Simulation summary

| Compound | Symmetry | expt. | Functional | Result |
|---|---|---|---|---|
| Al2Ti2SnGeSiO13 | P3 | - | DFT-r2SCAN | density 4.19 g/cm³; cohesive energy 6.05 eV/atom |
| Ca4CoHf5Ti5TaO28 | P1 | - | r2SCAN+rVV10 | density 6.41 g/cm³; energy above competing phases 26 meV/atom; cohesive energy 7.09 eV/atom |
| CsCl-type ScRu | - | density = 7.4 g/cm³ (B2) | DFT-r2SCAN | density 7.43 g/cm³; energy above competing phases -39 meV/atom; states at Fermi level 0.73 per eV per atom |
| K2NaTeSe2Cl | Amm2 | - | r2SCAN+rVV10 | density 3.34 g/cm³; energy above competing phases 54 meV/atom; cohesive energy 3.00 eV/atom |